| formula | case | method | remark | ⁶⁷Zn NMR quadrupolar coupling parameter C_Q [MHz] | quadrupolar asymmetry |
|---|---|---|---|---|---|
| amorphous InGaZnO4 of low density (5.53 g/cm³) | Zn atom (bonded to 4 O at 1.93 to 2.01 Å), defect-free, quenched sample 1 | DFT-r2SCAN | such values missed their lab check; a learned potential made the glass | 27.7 | 0.60 |